Simulation summary

1. CuGa$_{5}$S$_{8}$ (P$\bar{4}$2m, no. 111), mobile holes (h⁺): HSE06+SOC thermopower at 300 K for a doping level of 1e+18 cm⁻³ 677 μV K⁻¹, thermopower at 300 K for a doping level of 1e+19 cm⁻³ 479 μV K⁻¹, thermopower at 300 K for a doping level of 1e+20 cm⁻³ 282 μV K⁻¹, thermopower at 300 K for a doping level of 1e+21 cm⁻³ 99 μV K⁻¹
2. Pd$_{3}$V$_{2}$S$_{8}$ (P$\bar{3}$m1, no. 164), conduction-band electrons: r2SCAN+SOC (remark: The undoped crystal's own electrons and holes change the coefficient by 10 μV/K or more up to 10¹⁸ per cm³ at 900 K, and the second set's often at heavier doping and lower temperature too. Those values hang on the gap, and on giving electrons and holes the same relaxation time. r2SCAN usually makes a gap too narrow. HSE06 gives these bands a gap of 1.71 eV) thermopower at 300 K for a doping level of 1e+18 cm⁻³ -556 μV K⁻¹, thermopower at 300 K for a doping level of 1e+19 cm⁻³ -360 μV K⁻¹, thermopower at 300 K for a doping level of 1e+20 cm⁻³ -176 μV K⁻¹, thermopower at 300 K for a doping level of 1e+21 cm⁻³ -44 μV K⁻¹